crystal	space group	case	method	remark	result
Fr2Na3Br5	C2/m	(010)-oriented surface, 7.0 Å thin film	DFT-HSE06	-	computed minimum direct band gap 4.522 eV
TaMoCuAl8	Cm	neutral copper antisite on the aluminum site (next to 8 Al, 1 Mo and 3 Ta), supercell of 33 atoms	r2SCAN+SOC	-	density of states within about 0.4 eV of the Fermi energy 0.259 states/eV per atom
V2IrTe6	C2/m	-	DFT-HSE06	-	density of states within about 0.2 eV of the Fermi energy 0.236 states/eV per atom; spin polarisation in the vicinity of the Fermi level 15.25 %; max. atomic spin moment ms 2.218 μB
CaPdPtGe2	P4/nmm	(100) surface, 8.6 Å film	DFT-PBEsol	-	work function 4.09 eV
HgZn2S2Se	P3m1	-	DFT-PBEsol	-	θD^el 241.6 K
InGaBAs3	Imm2	Sn substituting for In, 1 in 5	mBEEF	doubtful: it includes the strain energy of another functional's geometry	substitution energy E_sub 1.11 eV
V2WTa2C5	R3m	neutral tungsten antisite on the tantalum site (site 1 of 2), supercell of 40 atoms	DFT-PBEsol	doubtful: the cells may differ in a second way, such as a distortion that only some of them made, so their differences needn't come from the stated change	density of states within about 0.4 eV of the Fermi energy 0.458 states/eV per atom
Sr2CaI6	C2/m	-	HISS	-	computed minimum direct band gap 5.276 eV